r²SCAN on HSE06 geometries run on β-Ga2O3, nitrogen–gallium defect pair (N_O–Ga_i), charge +1, spin 1/2, on the O site with 3 Ga at a mean 1.87 Å, about Cs symmetry, nucleus: N with 4 Ga at 1.87 to 1.98 Å, part of the defect, 1.96 Å from the atom with the most spin (remark: this charge is never the stable one) finished: ¹⁴N nuclear quadrupole coupling constant = -1.26 MHz, net spin within the atom's Voronoi cell = -0.002 electrons
LAK with a full core hole on r²SCAN geometries run on amorphous indium zinc oxide with an atomic In:Zn ratio of 5:1, O atom (neighbours Zn at 2.05 Å (which has 5 O), In at 2.12 Å (6 O), In at 2.20 Å (6 O), In at 2.28 Å (6 O)), quenched, defect-free, sample ID 1, 1 eV broadening applied, energy calibrant: measured ZnO peak (remark: not checked against measurements; a learned potential made the glass) finished: maximum cross-section σ_max of the 1st of 3 O K-edge absorption peaks = 0.91 Mb, O K-edge XAS peak cross-section (peak 2 of 3) = 0.87 Mb, O K-edge XANES peak cross-section (peak 3 of 3) = 0.75 Mb
harmonic transition-state theory on RPBE//rev-vdW-DF2 run on dissociation of adsorbed Cp2MoH2 into adsorbed CpMoH2 and Cp on the Mo(110) surface bearing 6.8 O per square nanometre, surface cell area 1.75 nm² (remark: may be too fast, as any rise to the separated fragments isn't counted) finished: decadic logarithm of the reactive sticking coefficient at 300 °C in the absence of blocking by the layer = 0.0
r²SCAN run on C-substituted InAlP2 (P-4m2, 6.25% of Al atoms replaced, dopant density 6.8×10²⁰ cm⁻³), chemically ordered alloy, supercell of neutral dopants, lattice constants from undoped r2SCAN, m dopant site, SOC not included (remark: not checked against measurements; another form is close in energy, and other methods may prefer it) finished: theoretical mean energy of the 2nd-lowest spin-minority impurity band within the band gap above the VB edge = 1.89 eV, theoretical onset of the second-lowest minority-spin impurity band within the bandgap above E_VBM = 1.69 eV, theoretical top of the second-lowest minority-spin impurity band in the gap above the valence band edge = 2.01 eV, band filling of the second-lowest minority-channel impurity band inside the gap = 0.0 %, C share of the second-lowest minority-spin impurity band in the gap = 13 %, weight of the second-lowest minority-spin in-gap impurity band on the atoms neighboring C = 24 %
LAK on r²SCAN geometries run on a-InGaZnO (In:Ga:Zn = 5:1:6), O atom (bonded to 4 In at 2.16 to 2.24 Å), defect-free, melt-quenched sample 6 (remark: such values missed their lab check; a learned potential made the glass) finished: C_Q (e²qQ/h) of ¹⁷O = -1.39 MHz
HSE06 run on alpha-quartz SiO2, aluminum–hafnium defect pair (AlSi–HfSi), charge 0, spin 1/2, about C1 symmetry, nucleus: Si with 4 O at 1.60 to 1.62 Å, 5.46 Å from the atom with the most spin (remark: HSE06, which gave the structure, may spread the hole too far; the isotropic part lacks core polarization) finished: smallest-magnitude principal value of the ²⁹Si hyperfine tensor = 0.31 MHz, ²⁹Si principal hyperfine coupling constant (intermediate in magnitude) = 0.96 MHz, ²⁹Si A-tensor eigenvalue of greatest magnitude = 1.00 MHz
ωB97M-V//ωB97X-D3(BJ) run on gas-phase protolysis of (cyclopentadienyl)(1,5-cyclooctadiene)rhodium, Rh(cod)Cp + PH3 → Rh(PH2)(cod) + CpH, cod: 1,5-cyclooctadiene finished: Eckart tunneling correction factor for the highest transition state at 100 °C = 1, Eckart tunneling correction factor for the highest transition state at 200 °C = 1, Eckart tunneling correction factor for the highest transition state at 300 °C = 1, Eckart tunneling correction factor for the highest transition state at 400 °C = 1
r²SCAN-D4/SMD//B3LYP-D4 with no outer waters run on the aqueous conversion of [Mg(C2O4)(OH)(H2O)3]⁻ (octahedral, singlet, ligand bound by 2 carboxyl O) to [Mg(C2O4)(OH)(H2O)]⁻ (tetrahedral, singlet, ligand bound by 2 carboxyl O), balanced by liquid water; ligand, in any protonation state: oxalate (remark: not checked against measurements) finished: standard free energy change ΔG° at 25 °C = 18.0 kJ/mol
r²SCAN run on 2H-WS2, nitrogen–tantalum defect pair (NS–TaW), 2H polytype, at the measured lattice, charge -1, Cs symmetry, local vibrational mode: the highest of 4 finished: mode frequency (harmonic) = 618 cm^-1, ν̃_harm (¹⁴N → ¹⁵N at the defect's N) = 599 cm^-1
r²SCAN+rVV10 run on Pca2_1 HfO2:(Al,Gd) with 6.25% Al and 6.25% Gd on the cation sublattice and 3.12% charge-compensating V_O on the O sublattice, cell and ions relaxed to zero stress, single Hf28Al2Gd2O62 SQS cell, single-domain state, 1 along the long axis, 3 along P measured from the fluorite phase (remark: not checked against measurements; the polar phase is strongly distorted; functionals disagree widely) finished: effective d33,f of a film clamped by its substrate, along c = -1.76 pm/V
r²SCAN run on ZrHfO4 (space group Pc, no. 7), fluorine–tantalum defect pair (FO–TaHf), polar orthorhombic, layer-by-layer Hf/Zr ordering on (001), defect charge -2, O site (nearest neighbors: 2 Hf at 2.13–2.25 Å, 2 Zr at 2.13–2.26 Å) (remark: such values missed their lab check, which had only other elements; the frozen core may make Hf's shifts 10 to 20% too large) finished: initial-state Hf 4f BE shift vs. pristine bulk (one atom, 2.8 Å from defect center) = -0.13 eV, initial-state Hf 4f BE shift vs. pristine bulk (one atom, 3.6 Å from defect center) = -0.55 eV
TASK run on an N vacancy near the interface of Si2N2O on Si(001), 0.4 Å into the amorphous Si2N2O from interface 1, at a site bonded to 3 Si (remark: one site in one model; the same calculation in HSE06 missed its lab check) finished: U_eff (q = 0) = -0.46 eV